Simulation summary

compound & functional & remark & [1-100] diffusion activation energy, migration plus any defect formation [eV] & [22-4-3] diffusion activation energy, migration plus any defect formation [eV] & change in diffusion activation energy from bulk to boundary (direction of lowest activation energy) [eV] & Q$_{gb}$,min − Q$_{bulk}$ + E$_{seg}$ [eV] \\
\hline
P transport along the (11-24)/[1-100] symmetric tilt grain boundary in hexagonal close-packed Ru & RPBE & the same calculation in r2SCAN missed its lab check & 2.34 & 2.08 & -1.27 & -3.39 \\